Calculated properties

Within HSE06, Zn vacancy in ZnO (F-43m) is found to have an E(2+/-) - E$_{VBM}$ of 0.48 eV, an E$_{CBM}$ - E(2+/-) of 1.92 eV, an E(-/2-) - E$_{VBM}$ of 1.24 eV and an E$_{CBM}$ - E(-/2-) of 1.16 eV.
Within DD-RSH-CAM, a Rb-site vacancy in orthorhombic Li14 O14 Pb3 Rb2 (Immm) (remark: further charges may be stable) is found to have an E(0/-) - E$_{VBM}$ of 1.80 eV and an E$_{CBM}$ - E(0/-) of 3.21 eV.
Interstitial O in alpha-Ga4GeO8 (C2/m) was studied in HSE06, where its E(2+/+) - E$_{VBM}$ equals 0.57 eV, its E$_{CBM}$ - E(2+/+) equals 3.71 eV, its E(+/0) - E$_{VBM}$ equals 1.51 eV, its E$_{CBM}$ - E(+/0) equals 2.77 eV, its E(0/2-) - E$_{VBM}$ equals 2.65 eV and its E$_{CBM}$ - E(0/2-) equals 1.63 eV.
Within r2SCAN with HSE06 band edges, a Nd-on-Zn substitution in cubic N12 P6 S1 Zn4 (I-43m) (remark: 4f levels left out) is found to have an E(+/0) - E$_{VBM}$ of 4.63 eV, an E$_{CBM}$ - E(+/0) of 1.20 eV, an E(0/-) - E$_{VBM}$ of 5.12 eV, an E$_{CBM}$ - E(0/-) of 0.71 eV, an E(-/2-) - E$_{VBM}$ of 5.38 eV and an E$_{CBM}$ - E(-/2-) of 0.45 eV.
Within HSE06, interstitial H in dolomite-type barium titanium borate (remark: further charges may be stable; The perfect crystal gains by a distortion that a defect or a carrier set off in another calculation, so it is probably unstable at 0 K, and these numbers are for the undistorted form) is found to have an E(+/-) - E$_{VBM}$ of 3.43 eV and an E$_{CBM}$ - E(+/-) of 0.81 eV.
A Pt-site vacancy in cubic H6 Na2 Pt1 (Fm-3m) was studied in r2SCAN with HSE06 band edges, where its E(2+/+) - E$_{VBM}$ equals 3.41 eV, its E$_{CBM}$ - E(2+/+) equals 1.19 eV, its E(+/0) - E$_{VBM}$ equals 3.44 eV and its E$_{CBM}$ - E(+/0) equals 1.17 eV.
Interstitial H in alpha-KHF2 (I4/mcm) was studied in r2SCAN with HSE06 band edges, where its E(+/-) - E$_{VBM}$ equals 6.05 eV and its E$_{CBM}$ - E(+/-) equals 3.35 eV.
A N-site vacancy in trigonal C1 Hf2 N4 (P-3m1) (2d position, fractional coordinates 1/3, 2/3, 0.61) was studied in DD-RSH-CAM (remark: further charges may be stable), where its E(-/3-) - E$_{VBM}$ equals 3.74 eV and its E$_{CBM}$ - E(-/3-) equals 0.25 eV.